First-principles data

Q: What does ωB97X-D3(BJ) give for the gas-phase formation of SnH(CH3)3 and GeH3CH3 from Sn(CH3)4 and GeH4 via ligand exchange?
A: The Sn-H distance (new bond in the first product) is 1.72 Å, the Sn-H Mayer bond order (new bond in the first product) is 0.93, the Hirshfeld charge on the Sn in the first product is 0.47 e, the Ge-C distance (new bond in the second product) is 1.95 Å, the Ge-C Mayer bond order (new bond in the second product) is 1.06 and the Hirshfeld charge on the Ge in the second product is 0.28 e.